DFT results

strontium metagermanate (P212121, No. 19); DFT (r2SCAN); distance to the next valence band 0.00 eV
copper metagermanate (P-1, No. 2); DFT (r2SCAN); electron density of states mass 6.5 m_e; effective density of conduction states at 300 K 4.2e+20 per cm³; distance to the next conduction band of its spin 0.00 eV; hole mass 19 m_e; hole density of states mass 14 m_e; effective density of valence states at 300 K 1.3e+21 per cm³
BiLa6As5 (C2/m, No. 12); r²SCAN+rVV10; energy of formation -1.72 eV per atom
CaAu4Ga2Al (R-3m); DFT (r2SCAN); volume 19.2 Å³ per atom
NpAsP (P4/nmm, No. 129); DFT (r2SCAN); mean Bader basin volume (Np) 19.0 Å³; mean Bader basin volume (As) 20.5 Å³; mean Bader basin volume (P) 22.6 Å³
TaYC2 (Pnma, No. 62); DFT (r2SCAN); field gradient Vzz (Y) 2.55 ×10²¹ V/m²; field gradient's asymmetry (Y) 0.70; field gradient Vzz (Ta) 19.6 ×10²¹ V/m²; field gradient's asymmetry (Ta) 0.56; quadrupole coupling size (Ta) 1502 MHz; highest NQR line (Ta) 311 MHz
AuPdRbCl6 (Cm, No. 8); r²SCAN+rVV10; nearest neighbours (Pd–Cl) 2.26 Å; nearest neighbours (Au–Cl) 2.28 Å; nearest neighbours (Rb–Cl) 3.19 Å
As2Te5 (C2/m); hybrid DFT (HSE06); calculated band gap with spin-orbit coupling 0.00 eV
PdMgBa (Pnma, No. 62); DFT (r2SCAN); states at the Fermi level per eV per atom of its element (Ba 5d) 0.60; states at the Fermi level per eV per atom of its element (Pd 4d) 0.080
InZnPt2Ba (I-4m2, No. 119); DFT (r2SCAN); colour CIELAB (L*) 74; colour CIELAB (a*) 6; colour CIELAB (b*) -1; colour CIELAB (C*) 6
Ni5SnAs (P4/mmm); DFT (r2SCAN); states at the Fermi level per eV per atom of its element (Ni 3d) 0.74; states at the Fermi level per eV per atom of its element (Sn 5s) 0.028; states at the Fermi level per eV per atom of its element (Sn 5p) 0.47; states at the Fermi level per eV per atom of its element (As 4s) 0.061; states at the Fermi level per eV per atom of its element (As 4p) 0.35
Mo4BiCs5O16 (C2/c, No. 15); DFT (r2SCAN); calculated least direct gap 4.03 eV; calculated band gap with spin-orbit coupling 3.58 eV